First-principles data

Formula	Symmetry	Method	DOS near E$_F$ (about ±0.2 eV) [states/eV per atom]	Maximum local spin moment [μ_B]
TiCo$_5$Al$_4$	P4/mmm	LDA	0.657	0.000